DFT results

Ge-alloyed polar Pca2₁ Hf₀.₇₅Zr₀.₂₅O₂ with Ge on 3.12% of cation sites, stress-free, one quasi-random Hf23Zr8GeO64 cell
functional: HSE06
remark: not checked against measurements
Hill bulk modulus: 200 GPa
Hill shear modulus: 107 GPa

polar orthorhombic (Pca21) HfO2 with Ba on 3.12% of the cation sites and Ta on 6.25% of the cation sites, stress-free, one quasi-random Hf29Ta2BaO64 cell
functional: LDA
remark: not checked against measurements
Hill bulk modulus: 223 GPa
Hill shear modulus: 112 GPa

P21/c polymorph of HfO₂ with an overall cation-site La occupancy of 6.25%, a compensating O-site vacancy fraction of 1.56% and the dopants ordered to fill contiguous cation planes one at a time, perpendicular to the polar polymorph's c axis, stress-free, Hf30La2O63 cell
functional: r²SCAN+rVV10
remark: not checked against measurements
Hill bulk modulus: 168 GPa
Hill shear modulus: 94 GPa

S-doped monoclinic Hf₀.₅Zr₀.₅O₂ (P21/c) with S on 1.56% of anion sites, stress-free, one quasi-random Hf16Zr16O63S cell
functional: r²SCAN+rVV10
remark: not checked against measurements
Hill bulk modulus: 179 GPa
Hill shear modulus: 100 GPa

polar Pca2₁ phase of HfO₂ with 12.5 cat.% Y and compensating vacancies on 3.12% of O sites, the Y filling adjacent cation planes perpendicular to b in turn, stress-free, Hf28Y4O62 cell
functional: LDA
remark: not checked against measurements
Hill bulk modulus: 221 GPa
Hill shear modulus: 100 GPa

Pca2₁ Hf₀.₅Zr₀.₅O₂ with 6.25% La on cation sites and 3.12% Cl on anion sites, stress-free, one quasi-random Hf15Zr15La2O62Cl2 cell
functional: LDA
remark: not checked against measurements
Hill bulk modulus: 207 GPa
Hill shear modulus: 102 GPa

Pca2₁ Hf₀.₅Zr₀.₅O₂ with 3.12% Ga on cation sites and 1.56% F on anion sites, stress-free, one quasi-random Zr16Hf15GaO63F cell
functional: HSE06
remark: not checked against measurements
Hill bulk modulus: 205 GPa
Hill shear modulus: 108 GPa

polar orthorhombic (Pca2_1) ZrO₂, Mg on 3.12% of cation sites, compensating O vacancies on 1.56% of O sites, uncompensated O vacancies on 1.56% of O sites, stress-free, one quasi-random Zr31MgO62 cell
functional: r²SCAN
remark: not checked against measurements
Hill bulk modulus: 196 GPa
Hill shear modulus: 97 GPa